Computed values

With r2SCAN-D4//ωB97X-D3(BJ), we obtain for the gas-phase dissociative ionization e⁻ + Fe(chd)(CO)2 → Fe(chd)(CO)⁺ + CO + 2 e⁻ (chd: 1,3-cyclohexadiene) (remark: not checked against measurements; a ground state's spin is unsure) a thermochemical reaction threshold ΔE(0 K) of 8.29 eV.